Calculated properties

* tetragonal Ag₂AlCu₅ [I4/mmm, #139]: PBEsol DOS within ~0.2 eV of EF 0.265 states/eV per atom, isotropic shear modulus μ (Hill approximation) 54.41 GPa, VRH Young's modulus 145.0 GPa, elastic constant C11 228.6 GPa, elastic constant C12 75.38 GPa, elastic constant C13 127.5 GPa
* tetragonal CaP₂PdRh [I4̄m2, #119]: PBEsol basal-plane ρλ 29.29 10⁻¹⁶ Ω m², product of resistivity and electron mean free path along the c direction 10.32 10⁻¹⁶ Ω m², νH 0.344, longitudinal sound speed in the polycrystalline material 5.587 km s⁻¹, transverse acoustic velocity vT in polycrystalline form 2.721 km s⁻¹, Debye temperature from elastic constants 363.5 K
* triclinic GeHg₃S₄ [P1, #1]: r2SCAN+D3(BJ) mean atomic volume 23.5 Å3/atom
* orthorhombic GaHfMgZn [Pmmm, #47], +2.25% biaxial strain in the (010) plane: MACE-MPA-0 (machine-learned potential) lowest zone-center optical phonon frequency (negative if imaginary) 99.22 cm-1